Within PET-OMat-S (machine-learned potential), Hf₂Nb₂C₃N (space group Pmmm, No. 47) (remark: without LO-TO splitting) is found to have a highest-frequency Γ mode without LO–TO splitting of 665 cm^-1. spinel CdIn₂O₄ (space group Fd3̄m, No. 227) was studied in r2SCAN+D3(BJ) (remark: without LO-TO splitting), where its highest-frequency Γ mode without LO–TO splitting equals 609 cm^-1. Ir₂CdAl intermetallic (space group P4/mmm, No. 123) was studied in DFT (r2SCAN) (remark: without LO-TO splitting), where its highest-frequency Γ mode without LO–TO splitting equals 351 cm^-1. Within hybrid DFT (HSE06), Ga₃AlN₃P (space group P3m1, No. 156) (remark: without LO-TO splitting) is found to have a highest-frequency Γ mode without LO–TO splitting of 737 cm^-1. Within DFT (r2SCAN), Nb₂TaMo intermetallic (space group Pmmm, No. 47) (lattice parameters set to Nb₂WMo values) (remark: without LO-TO splitting) is found to have a highest-frequency Γ mode without LO–TO splitting of 252 cm^-1. CdGeP₂ (space group I4̄2d, No. 122) (lattice parameters set to CdGeAs₂ values) was studied in DFT (r2SCAN) (remark: without LO-TO splitting), where its highest-frequency Γ mode without LO–TO splitting equals 319 cm^-1. Mg₂ScNbO₆ (magnesium scandium niobium oxide) (space group R3, No. 146) was studied in DFT-PBEsol (remark: without LO-TO splitting), where its highest-frequency Γ mode without LO–TO splitting equals 761 cm^-1. Hf₂TiMnAl₃ intermetallic (space group P6mm, No. 183) (uniaxial strain ∥ [112̄0]: +2%) was studied in DFT-PBEsol (remark: without LO-TO splitting), where its highest-frequency Γ mode without LO–TO splitting equals 489 cm^-1. YMnAl2 (space group Cmcm) was studied in PET-OMat-S (machine-learned potential) (remark: without LO-TO splitting), where its highest-frequency Γ mode without LO–TO splitting equals 346 cm^-1. Within hybrid DFT (HSE06), TiGaB (space group P-6m2) (+0.5% biaxial strain in the (0001) plane) (remark: without LO-TO splitting) is found to have a highest-frequency Γ mode without LO–TO splitting of 631 cm^-1. Fe₃Ge (iron germanide) (space group Fm3̄m, No. 225) ([111] axis strained by +2.4%, remaining dimensions unchanged) was studied in DFT (r2SCAN) (remark: without LO-TO splitting), where its highest-frequency Γ mode without LO–TO splitting equals 278 cm^-1. Within PBEsol+D3(BJ), BCl₃ (space group P6₃/m, No. 176) (at a pressure of 4 GPa) (remark: without LO-TO splitting) is found to have a highest-frequency Γ mode without LO–TO splitting of 939 cm^-1. Within DFT (r2SCAN), Ca2La4CoNi3 (space group Cm) (-1% biaxial strain in the (001) plane) (remark: without LO-TO splitting) is found to have a highest-frequency Γ mode without LO–TO splitting of 174 cm^-1. Within PET-OMat-S (machine-learned potential), RbPbIrH₆ (rubidium lead iridium hydride) (space group P3m1, No. 156) (remark: without LO-TO splitting) is found to have a highest-frequency Γ mode without LO–TO splitting of 2012 cm^-1. CsK₂TlCl₄ (cesium potassium thallium chloride) (space group P2/m, No. 10) was studied in DFT-PBEsol (remark: without LO-TO splitting), where its highest-frequency Γ mode without LO–TO splitting equals 154 cm^-1. Within DFT (r2SCAN), ordered Mg₀.₅Zn₀.₅O (space group P4̄m2, No. 115) (remark: without LO-TO splitting) is found to have a highest-frequency Γ mode without LO–TO splitting of 541 cm^-1. BaRuPb2O6 (space group R-3) (on the lattice of CaRuPb2O6) was studied in DFT-PBEsol (remark: doubtful; without LO-TO splitting), where its highest-frequency Γ mode without LO–TO splitting equals 736 cm^-1. Sc₈In intermetallic (space group I4/mmm, No. 139) was studied in PET-OMat-S (machine-learned potential) (remark: without LO-TO splitting), where its highest-frequency Γ mode without LO–TO splitting equals 203 cm^-1. Mg₂GaPN₄ (space group Pmn2₁, No. 31) was studied in DFT (r2SCAN) (remark: without LO-TO splitting), where its highest-frequency Γ mode without LO–TO splitting equals 935 cm^-1. Within CHGNet 0.3.0 (machine-learned potential), GeC (space group P6̄m2, No. 187) (-3% (0001) biaxial strain) (remark: without LO-TO splitting) is found to have a highest-frequency Γ mode without LO–TO splitting of 952 cm^-1. Within hybrid DFT (HSE06), MgCuGa (space group P-62m) (remark: without LO-TO splitting) is found to have a highest-frequency Γ mode without LO–TO splitting of 227 cm^-1. Within PET-MAD-S 1.6 (machine-learned potential), Zn₂GeSiSbP₃ (space group P1, No. 1) (remark: without LO-TO splitting) is found to have a highest-frequency Γ mode without LO–TO splitting of 440 cm^-1. Mo₂Ti₃Mn intermetallic (space group R3̄m, No. 166) was studied in DFT-PBEsol (remark: without LO-TO splitting), where its highest-frequency Γ mode without LO–TO splitting equals 424 cm^-1. Within hybrid DFT (HSE06), SrSnN₂ (strontium tin nitride) (space group I4̄2d, No. 122) (lattice parameters set to CaSnN₂ values) (remark: without LO-TO splitting) is found to have a highest-frequency Γ mode without LO–TO splitting of 769 cm^-1.